With DFT (r2SCAN), we obtain for rhombohedral SrCaNF (R3m, #160) an electron effective mass m* of 0.38 mₑ.
Calculations on WSeTe (Pm) with HSE06+D3(BJ) yield a theoretical minimum direct band gap of 1.623 eV.
With DFT (PBEsol), we obtain for orthorhombic Li2RbH3 (Immm, #71) a theoretical minimum direct band gap of 3.785 eV.
Calculations on Mg3Sc4Ti (P4/mmm) with DFT (r2SCAN) yield an average DOS within approximately ±0.2 eV of the Fermi level of 0.910 states/eV per atom.
With DD-r2SCANH, we obtain for tetragonal MgAgRbCl4 (I4mm, #107) a theoretical minimum direct band gap of 6.317 eV.
Calculations on tetragonal MnRb2I4 (I4/mmm, #139) ((001) plane strained biaxially by -0.75%) with hybrid DFT (HSE06) yield a maximum zone-centre vibrational frequency of the computational cell of 152.4 cm⁻¹, a maximum local spin moment of 4.662 μ_B, a strain energy Es of 0.375 meV atom⁻¹ and a mean biaxial stress (tension positive) of -0.183 GPa.
With SevenNet-l3i5 (machine-learned potential), we obtain for Rh2Co3Ni (C2/m) (+2% uniaxial strain along [001]) a strain energy Es of 2.050 meV atom⁻¹ and a uniaxial stress (tension positive) of 2.817 GPa.
With DFT (PBEsol), we obtain for orthorhombic MgRb2CsCl5 (Immm, #71) a lowest Γ-point phonon frequency excluding acoustic modes (imaginary reported as negative) of 41.99 cm⁻¹, an average high-frequency dielectric constant of 2.621 and a polarization-averaged long-wavelength refractive index of 1.619.